Simulation summary

Zr₃Nb₂Ge₃ (#193) by r2SCAN → D_calc 7.56 g/cm^3, energy relative to competing phases 19 meV/atom, cohesive energy (E_coh) 6.00 eV atom⁻¹, electronic DOS g(EF) 0.56 per eV per atom
lead(II) titanate (#227) by r2SCAN → D_calc 7.48 g/cm^3, energy relative to competing phases 209 meV/atom, cohesive energy (E_coh) 5.54 eV atom⁻¹, electronic DOS g(EF) 0.41 per eV per atom [measured: PbTiO3 (P4mm): density 7.9 g/cm³ (single crystal)]
PbTi2SnO6 (P4mm) by r2SCAN+rVV10 → D_calc 6.64 g/cm^3, energy relative to competing phases 50 meV/atom, cohesive energy (E_coh) 5.91 eV atom⁻¹
Sr2HfGeO6 (I4/m) by r2SCAN → D_calc 7.05 g/cm^3, energy relative to competing phases 7 meV/atom, cohesive energy (E_coh) 6.17 eV atom⁻¹
Pd3US4 (Pm-3n) by r2SCAN+rVV10 → D_calc 7.72 g/cm^3, energy relative to competing phases -20 meV/atom, cohesive energy (E_coh) 4.93 eV atom⁻¹, electronic DOS g(EF) 0.27 per eV per atom
Ca₂YF₇ (#5) by r2SCAN+rVV10 → D_calc 4.15 g/cm^3, energy relative to competing phases 34 meV/atom, cohesive energy (E_coh) 5.86 eV atom⁻¹
Ba₂ZrTiO₆ (#225) by r2SCAN → D_calc 6.16 g/cm^3, energy relative to competing phases 1 meV/atom, cohesive energy (E_coh) 6.64 eV atom⁻¹
BaLuInO₄ (#62) by r2SCAN+rVV10 → D_calc 8.13 g/cm^3, energy relative to competing phases 4 meV/atom, cohesive energy (E_coh) 5.92 eV atom⁻¹
Cs₃Cu₄Se₄ (#12) by PBE → D_calc 5.03 g/cm^3, energy relative to competing phases 0 meV/atom, cohesive energy (E_coh) 3.05 eV atom⁻¹, electronic DOS g(EF) 0.21 per eV per atom
Pb3ZnSnGe4O14 (C2) by r2SCAN → D_calc 6.74 g/cm^3, energy relative to competing phases 29 meV/atom, cohesive energy (E_coh) 4.65 eV atom⁻¹
Mo₂TcC₃ (#189) by r2SCAN → D_calc 8.89 g/cm^3, energy relative to competing phases 22 meV/atom, cohesive energy (E_coh) 6.83 eV atom⁻¹, electronic DOS g(EF) 0.29 per eV per atom
C15 CuBe₂ by r2SCAN → D_calc 5.12 g/cm^3, energy relative to competing phases -33 meV/atom, cohesive energy (E_coh) 3.98 eV atom⁻¹, electronic DOS g(EF) 0.15 per eV per atom